{"compound": "tetragonal CaSnBi2", "space_group": "I-42d", "system": "temperature: 300, bands: hse06", "method": "Boltzmann transport at a constant relaxation time (r²SCAN's bands fitted to HSE06's, with spin-orbit coupling)", "undoped Seebeck coefficient at 300 K [uV/K]": 49}
{"compound": "tsumoite (bismuth monotelluride)", "method": "Boltzmann transport at a constant relaxation time (r²SCAN's bands fitted to HSE06's, with spin-orbit coupling)", "undoped Seebeck coefficient at 300 K [uV/K]": 43, "electron conductivity effective mass m*c (n = 10²⁰ cm⁻³, T = 300 K) [m_0]": 0.39, "n-type Seebeck coefficient S (CRTA, n = 10²⁰ cm⁻³, T = 300 K) [uV/K]": -50, "inertial (conductivity) effective mass at 300 K with 10²⁰ holes/cm³ [m_0]": 0.24, "p-type Seebeck coefficient S (CRTA, p = 10²⁰ cm⁻³, T = 300 K) [uV/K]": 63, "complexity factor (n-type, 10²⁰ carriers/cm³, 300 K)": 2.1}
{"compound": "tetragonal Ag3SbTe4", "space_group": "I-42m", "system": "temperature: 300, bands: hse06", "method": "Boltzmann transport at a constant relaxation time (r²SCAN's bands fitted to HSE06's, with spin-orbit coupling)", "undoped Seebeck coefficient at 300 K [uV/K]": -44}
{"compound": "tetragonal Ca2LaGeN", "space_group": "P4/mbm", "system": "temperature: 300, bands: hse06", "method": "Boltzmann transport at a constant relaxation time (r²SCAN's bands fitted to HSE06's, with spin-orbit coupling)", "undoped Seebeck coefficient at 300 K [uV/K]": -8}
{"compound": "monoclinic Sr2CaGe2N2", "space_group": "P2_1/m", "method": "Boltzmann transport at a constant relaxation time (r²SCAN's bands fitted to HSE06's, with spin-orbit coupling)", "undoped Seebeck coefficient at 300 K [uV/K]": -2, "electron conductivity effective mass m*c (n = 10²⁰ cm⁻³, T = 300 K) [m_0]": 1.20, "n-type Seebeck coefficient S (CRTA, n = 10²⁰ cm⁻³, T = 300 K) [uV/K]": -2, "inertial (conductivity) effective mass at 300 K with 10²⁰ holes/cm³ [m_0]": 2.40, "p-type Seebeck coefficient S (CRTA, p = 10²⁰ cm⁻³, T = 300 K) [uV/K]": -2}
{"compound": "tetragonal LaScNi2Bi2", "space_group": "P-4m2", "system": "temperature: 300, bands: hse06", "method": "Boltzmann transport at a constant relaxation time (r²SCAN's bands fitted to HSE06's, with spin-orbit coupling)", "undoped Seebeck coefficient at 300 K [uV/K]": 32}
{"compound": "trigonal TiMoTeSeS2", "space_group": "P-3m1", "system": "temperature: 300, bands: hse06", "method": "Boltzmann transport at a constant relaxation time (r²SCAN's bands fitted to HSE06's, with spin-orbit coupling)", "undoped Seebeck coefficient at 300 K [uV/K]": -130}
{"compound": "tetragonal AgCuHgGeTe4", "space_group": "I-4", "system": "temperature: 300, bands: hse06", "method": "Boltzmann transport at a constant relaxation time (r²SCAN's bands fitted to HSE06's, with spin-orbit coupling)", "undoped Seebeck coefficient at 300 K [uV/K]": -135}
{"compound": "rhombohedral LaScPd2Bi2", "space_group": "R3m", "system": "temperature: 300, bands: hse06", "method": "Boltzmann transport at a constant relaxation time (r²SCAN's bands fitted to HSE06's, with spin-orbit coupling)", "undoped Seebeck coefficient at 300 K [uV/K]": 83}
{"compound": "monoclinic NiHf2S4", "space_group": "C2/m", "method": "Boltzmann transport at a constant relaxation time (r²SCAN's bands fitted to HSE06's, with spin-orbit coupling)", "undoped Seebeck coefficient at 300 K [uV/K]": -20, "electron conductivity effective mass m*c (n = 10²⁰ cm⁻³, T = 300 K) [m_0]": 0.29, "n-type Seebeck coefficient S (CRTA, n = 10²⁰ cm⁻³, T = 300 K) [uV/K]": -26, "inertial (conductivity) effective mass at 300 K with 10²⁰ holes/cm³ [m_0]": 0.30, "p-type Seebeck coefficient S (CRTA, p = 10²⁰ cm⁻³, T = 300 K) [uV/K]": -9, "complexity factor (n-type, 10²⁰ carriers/cm³, 300 K)": 8.6}
{"compound": "orthorhombic La2BiO2", "space_group": "Ibam", "system": "temperature: 300, bands: hse06", "method": "Boltzmann transport at a constant relaxation time (r²SCAN's bands fitted to HSE06's, with spin-orbit coupling)", "undoped Seebeck coefficient at 300 K [uV/K]": 145}